formula	space group	system	functional	remark	result
bare Si(100) p(2×2) surface with tilted dimers	-	surface Si atom (bonded to 3 Si, and to N of the adsorbate; 0.4 Å below the adsorbate-free surface's top heavy atom) beside intact adsorbed pyridine, adsorbed at an areal density of 0.85/nm²	HSE06 ΔSCF on r2SCAN+rVV10 geometries	-	core-level Si 2p3/2 binding energy (from the vacuum level of the adsorbate-free surface, calibrated to one measured line) 105.01 eV; core-level Si 2p3/2 binding-energy shift (relative to the substrate's own line) 0.72 eV
amorphous In-Zn oxide (In:Zn = 1:1)	-	Zn atom (bonded to 4 O; 3.84 Å from the defect) at an O vacancy holding two H (charge +2; as one H on metal and a hydroxyl; the missing O was bonded to 2 In and 1 Zn; nearest metals Zn at 1.9 Å, In at 2.0 Å, In at 2.3 Å, In at 3.2 Å and In at 3.4 Å)	r2SCAN	not checked against measurements; a learned potential made the glass; without the cell's charged background, about 0.2 eV higher per unit of positive charge; with the core hole its sign may differ	initial-state Zn 1s binding-energy shift (relative to its element's mean in the defect-free film) 0.35 eV; initial-state Zn 1s binding-energy shift (relative to the same atom without the defect) 0.13 eV
an isolated pair of neutral Sc and Rh atoms	-	lowest electronic state found, head-on collision, by centre-of-mass energy	scalar-relativistic CCSD(T)	not checked against measurements	distance of closest approach (at 1000 eV) 0.587 Å; distance of closest approach (at 3000 eV) 0.4027 Å
gaseous MgBr2	-	name: magnesium dibromide	B2GP-PLYP-D3(BJ)//ωB97X-D3(BJ)	not checked against measurements	adiabatic ionization energy 10.39 eV; vertical electron affinity 0.53 eV; adiabatic electron affinity 1.15 eV; anion vertical detachment energy 1.90 eV
V_O in a-Ga2O3	-	site-averaged value	HISS + transition-state theory with r2SCAN prefactors	a learned potential made the glass; not checked against measurements	log10 of the lowest-barrier hop's rate per second (charge +2, the vacancy moves, at 100 °C) 4.5; log10 of the lowest-barrier hop's rate per second (charge +2, the vacancy moves, at 250 °C) 6.9; log10 of the lowest-barrier hop's rate per second (charge +2, the vacancy moves, at 400 °C) 8.3
a-InGaZnO4 obtained at a quenching rate of 270 K ps⁻¹	-	O atom (bonded to 2 In and 2 Zn; 3.48 Å from the defect) at interstitial H (charge -1; as a hydroxyl; nearest metals Ga at 2.5 Å, Zn at 2.6 Å, Zn at 2.7 Å, In at 2.7 Å and Zn at 2.8 Å)	LAK on r2SCAN geometries	such values missed their lab check; a learned potential made the glass; it may ionize in a larger cell; metals trap two of the electrons, and in HSE06 such forms are almost never as stable as charge +1; includes a lasting rearrangement of the glass	quadrupole coupling C_Q of ¹⁷O 1.99 MHz
wurtzite indium(III) nitride	P6_3mc	H on the N site, +2 charge state, 1 × 10²⁰ defects per cm³, excluding scattering by free carriers, isotropic average	HSE06 (partly with r2SCAN force constants) + T-matrix and Boltzmann transport	the same calculation in r2SCAN missed its lab check on dopants that give free carriers; the defect's scattering is probably a little low; rough, as an atom is too loosely held to be harmonic	reduction of the lattice thermal conductivity at 300 K 68 %; added thermal resistivity at 300 K 16 m K/kW
interstitial O at the coincidence interface of Si-terminated CoSi2(111) with N-terminated wurtzite AlN(000-1)	-	one solute atom per 1.10 nm², matched at 9:13 surface cells, rotated by 13.9°, AlN strained by 0.7% and 0.7%	r2SCAN	not checked against measurements; an idealized interface, with no sites tried inside the AlN; a lower, rearranged form isn't counted; may not be fully relaxed	segregation energy from an interstitial site in bulk CoSi2 (negative if bound) (most stable site) -2.17 eV
wurtzite ZnO doped with Sn (4.17% of cation sites), charge-compensated by cation vacancies (4.17% of cation sites)	-	no applied stress, one SQS realization with cell contents Zn44Sn2O48, uniformly poled (one domain)	r2SCAN+rVV10	not checked against measurements	elastic constant C11 185 GPa; elastic constant C12 118 GPa; elastic constant C13 98 GPa; elastic constant C33 164 GPa; elastic constant C44 36 GPa
elementary step CH3CH2CH2* → CH3CHCH2* + H* at the Al/Ni-terminated (110) surface of NiAl	-	-	r2SCAN+rVV10//rev-vdW-DF2	not checked against measurements	reaction energy (each species adsorbed separately) -0.04 eV
native oxide of tungsten, modeled as amorphous WO3 with 4.1 OH per nm²	-	trimethoxy(propyl)silane adsorbed, 1.46 nm² surface unit cell, gas-phase pressure of 10 Pa	transition-state theory on r2SCAN+rVV10	not checked against measurements; one patch of a glass that a learned potential made	log10 of the equilibrium fractional coverage by the intact molecule, ignoring reactions (250 °C) -4.5
gaseous Rh(O2CH)	-	name: (formato)rhodium	r2SCAN-D4//ωB97X-D3(BJ)	the singlet is spin-contaminated, so the true gap may differ much	electronic energy of the singlet relative to the triplet 0.39 eV
surface reaction CC(C)NH2_ads → CCNH2_ads + C_ads over Co(0001)	-	-	optB88-vdW//rev-vdW-DF2	not checked against measurements	reaction energy (each species adsorbed separately) 0.35 eV
an isolated pair of neutral Mg and Lu atoms	-	lowest electronic state found, head-on collision, by centre-of-mass energy	scalar-relativistic LDA	not checked against measurements	distance of closest approach (at 1000 eV) 0.532 Å; distance of closest approach (at 3000 eV) 0.3673 Å
argutite (germanium oxide)	-	Na on the Ge site	r2SCAN with HSE06 band edges + a polaron self-interaction correction	an unsure finite-size correction; the host's gap may be too narrow	transition level above valence band (-2/-3) 1.96 eV; transition level below conduction band (-2/-3) 1.79 eV
Rh(111) (clean surface)	-	N atom (in C4H13NSi2; bonded to H and 2 Si, and to Rh of the surface) of reacted SiMe3(NHSiMe3) (split into C4H13NSi2 (on Rh) and 2 × CH3 (on Rh)), adsorbed at an areal density of 1.01/nm²	r2SCAN ΔSCF on r2SCAN+rVV10 geometries	not checked against measurements; other products may be lower	core-level N 1s binding-energy shift (relative to N bonded to H and 2 Si in gaseous SiMe3(NHSiMe3), after adding the adsorbate-free surface's work function) 0.10 eV; initial-state part of the N 1s shift (relative to N bonded to H and 2 Si in gaseous SiMe3(NHSiMe3), after adding the adsorbate-free surface's work function) 2.81 eV; final-state (screening) part of the N 1s shift (relative to N bonded to H and 2 Si in gaseous SiMe3(NHSiMe3), after adding the adsorbate-free surface's work function) -2.71 eV
H2O* → OH* + H* on Ru(10-15) precovered with 8.9 O/nm²	-	surface cell area 1.35 nm²	rev-vdW-DF2	this method missed its lab check on clean surfaces' barriers; the layer rearranges into a higher form than its reference, and a lower one may exist; the search may have missed a lower arrangement of the layer	activation barrier from the adsorbed reactant 1.47 eV; reverse activation barrier from the separately adsorbed products 0.98 eV; energy of the transition state relative to the gas-phase reactant 0.50 eV; energy of the transition state less that on the clean surface, both relative to the gas 0.83 eV
N vacancy near the interface of Si3N4 on polar Al0.25Ga0.75N surfaces	-	3.7 Å inside the a-Si3N4 layer, measured from interface 2 with the N-face (000-1) of Al0.25Ga0.75N, site bonded to 3 Si atoms, with the Fermi level at the Al0.25Ga0.75N VBM and the N2 molecule as the chemical-potential reference	HSE06	one site in one model; includes a wider rearrangement of the stack; the defect moves or rebonds away from this site; not converged with the cell's size; not checked against measurements	formation energy (charge +3) -3.54 eV
homogeneous gas reaction in which TaF5 and AlH3 swap ligands to yield TaHF4 and AlH2F	-	-	CCSD(T)//ωB97X-D3(BJ)	not checked against measurements	reaction enthalpy at 298 K -19.1 kJ/mol
transition state 1 of the WO2(OH)-OWO2OH + H2PO4⁻ reaction in water (W–O scission, cluster model of WO3)	-	3 further explicit waters, etchant at 1 mol/L, a path on which the metal first binds the new group; at this point: W-O forms and H transfer	ωB97M-V/SMD//B3LYP-D4	-	W-O Wiberg bond order (bond to the leaving group) 0.84; intrinsic atomic orbital charge on the central W 2.13 e; intrinsic atomic orbital charge on the leaving O -0.83 e; W-O Wiberg bond order (forming bond) 0.05
bare GaN(10-10) surface	-	Cl atom (in Cl2MoO2; bonded to Mo) of reacted MoO2Cl2 (split into ClMoO2 (on Ga and N) and Cl (on Ga)), adsorbed at an areal density of 1.01/nm²	r2SCAN ΔSCF on r2SCAN+rVV10 geometries	its lab check passed, but had no case like this; other products may be lower; less sure, as electrons probably drifted into a level that the hole pulls down	core-level Cl 2p3/2 binding energy (from the vacuum level of the adsorbate-free surface, calibrated to one measured line) 204.10 eV
Ta(NMe2)5 adsorbed on TiN(111), with a full layer of O in the places of the next N, and H on one O in three	-	molecular adsorption, coverage 0.62 nm⁻²	vdW-DF2	not checked against measurements; an idealized termination; at best metastable, as a reacted form is lower in r2SCAN+rVV10	adsorption energy (negative if bound) -0.84 eV
electron-impact ion-pair formation from gas-phase ZrCl2(OH)2 giving ZrCl(OH)2⁺ and Cl⁻	-	-	CCSD(T)//ωB97X-D3(BJ)	not checked against measurements	thermochemical threshold energy at 0 K 8.44 eV
amorphous mixed oxide of indium, gallium and zinc in the atomic proportions 1:2:1	-	O atom (bonded to 1 In and 2 Ga at 1.84 to 2.14 Å), no defects, quench #3	r2SCAN	such values missed their lab check; a learned potential made the glass	quadrupole coupling C_Q of ¹⁷O 4.75 MHz; field-gradient asymmetry η 0.64
SiGe (F-43m) with Ga on 0.926% of the Ge sites (2.2×10²⁰ cm⁻³)	-	ordered alloy, periodic array of neutral dopants, at the undoped r2SCAN lattice, no spin-orbit coupling	LAK on r2SCAN geometries	not checked against measurements	energy of the conduction valley at L relative to the band edge (undoped host) 0.451 eV; change on doping in the energy of the conduction valley at L relative to the band edge 0.002 eV
CO2_ads on copper (111)	-	-	rev-vdW-DF2	this method missed its lab check on binding energies	harmonic free energy of adsorption at 10 Pa (200 °C) 0.80 eV; harmonic free energy of adsorption at 10 Pa (300 °C) 0.99 eV; harmonic free energy of adsorption at 10 Pa (400 °C) 1.17 eV
bare (111) face of Pt	-	one impact of a neutral 6.8 eV Xe atom, approach at 30° from perpendicular, extrapolated incoming path passing two first-layer Pt atoms at 1.76 and 1.02 Å, target temperature 0 K, depth increasing inward from the highest host atom	r2SCAN molecular dynamics	one trajectory, not a mean	depth of the projectile (at 113.7 fs) -1.75 Å; depth of the projectile (at 149.7 fs) -1.84 Å; depth of the projectile (at 215.7 fs) -2.69 Å; depth of the projectile (at 245.7 fs) -3.12 Å; depth of the projectile (at 275.7 fs) -3.54 Å; depth of the projectile (at 335.7 fs) -4.38 Å
α-aluminium oxide	-	Ir interstitial defect, total magnetic moment 0 μB for q = +3 and 1 μB for q = +2, metastable configuration at q = +3	DD-r2SCAN	the same atoms are lower as another defect; the carrier changes its orbital on the way; such barriers missed their lab check, and real ones can be far lower	Marcus capture barrier (electron capture at charge +3) 1.09 eV; classical capture barrier from the configuration-coordinate curves (hole capture at charge +2) 1.49 eV; Marcus capture barrier (hole capture at charge +2) 1.16 eV
the gas-phase dissociation NCl2Br⁺ → NClBr + Cl⁺	-	-	ωB97M-V//ωB97X-D3(BJ)	not checked against measurements	dissociation energy at 0 K 5.22 eV
solution-phase oxidation by HO2⁻ of the Si–Ge linkage in SiH2F–GeH3 (a cluster mimicking SiGe, with water as solvent)	-	stepwise oxidation mechanism, 3 additional explicit waters, etchant concentration 1 mol/L	DLPNO-CCSD(T)/CBS//B3LYP-D4 plus ωB97M-V/SMD solvation	this method missed its lab check	Gibbs energy of the reactant complex relative to the separated reactants (25 °C) 23.1 kJ/mol; Gibbs energy of the intermediate relative to the separated reactants (adduct, 25 °C) -33.1 kJ/mol; Gibbs energy of the second transition state relative to the separated reactants (Ge-O forms, Si-Ge breaks and O-O breaks, 25 °C) -15.9 kJ/mol; Gibbs energy of the product complex relative to the separated reactants (25 °C) -476.5 kJ/mol
the gas-phase dissociative ionization e⁻ + AsO(OH)2 → As(OH)2⁺ + O + 2 e⁻	-	-	CCSD(T)//ωB97X-D3(BJ)	not checked against measurements	thermochemical threshold energy at 0 K 11.12 eV
pair of neutral B and O atoms in vacuum	-	lowest-energy state found, μ > 0 for O(δ+) polarity	scalar-relativistic r2SCAN	-	dipole moment (0.25 Å apart) -1.53 D; dipole moment (0.3 Å apart) -2.12 D; dipole moment (0.35 Å apart) -2.59 D; dipole moment (0.4 Å apart) -3.03 D; dipole moment (0.45 Å apart) -0.20 D; dipole moment (0.5 Å apart) 2.92 D